Mg2BaSe3 (011) surface (Immm), top layer half a plane of Ba, then Se by r²SCAN+rVV10 → surface energy 0.59 J/m²
hafnon (hafnium(IV) silicate), Si vacancy defect adjacent to H in an interstitial position by DFT-HSE06 (remark: the host may rearrange around v_Si–H_i(0); v_Si(0) can rearrange into a lower defect; v_Si can rearrange into a lower defect) → binding energy (positive if they attract) (between neutral defects) 6.57 eV